Computed values

[DFT (r2SCAN)] NaLa2OsO6 (space group P21/c), at 600 K: phonon thermal conductivity in the a direction inside one 100 nm grain = 1.5 W/mK, grain-interior phonon thermal conductivity parallel to b at 100 nm grain size = 1.4 W/mK, c-axis κph within one 100 nm crystallite = 1.5 W/mK
[DFT (r2SCAN)] CaGa2P2 (space group P63/mmc), at 600 K: phonon thermal conductivity in the a direction inside one 100 nm grain = 3.7 W/mK, grain-interior phonon thermal conductivity parallel to b at 100 nm grain size = 3.7 W/mK, c-axis κph within one 100 nm crystallite = 2.9 W/mK
[DFT (r2SCAN)] Ca2HfTiO6 (space group P21/c), at 300 K: phonon thermal conductivity in the a direction inside one 100 nm grain = 3.2 W/mK, grain-interior phonon thermal conductivity parallel to b at 100 nm grain size = 3.1 W/mK, c-axis κph within one 100 nm crystallite = 3.1 W/mK
[DFT (r2SCAN)] Ba3Si2B6O16 (space group P-1), at 600 K: phonon thermal conductivity in the a direction inside one 100 nm grain = 2.4 W/mK, grain-interior phonon thermal conductivity parallel to b at 100 nm grain size = 1.1 W/mK, c-axis κph within one 100 nm crystallite = 2.4 W/mK